{"formula": "La6Ag2N", "sg": "No. 14", "xc": "r²SCAN", "average Bader volume of La [Å3]": 30.5, "average Bader volume of Ag [Å3]": 35.4, "average Bader volume of N [Å3]": 15.2}
{"formula": "Ca2SbAs2", "sg": "No. 127", "xc": "r²SCAN+rVV10", "average Bader volume of Ca [Å3]": 14.0, "average Bader volume of Sb [Å3]": 31.9, "average Bader volume of As [Å3]": 31.4}
{"formula": "TaNiS5", "sg": "No. 63", "xc": "r²SCAN+rVV10", "average Bader volume of Ni [Å3]": 9.1, "average Bader volume of Ta [Å3]": 11.0, "average Bader volume of S [Å3]": 21.9}
{"formula": "WMo4Al", "sg": "No. 12", "xc": "r²SCAN", "average Bader volume of W [Å3]": 17.1, "average Bader volume of Mo [Å3]": 16.5, "average Bader volume of Al [Å3]": 10.1}